Computed values

cubic Laves phase HfV₂
functional: revTPSS
spin magnetic moment of V: 0.00 μ_B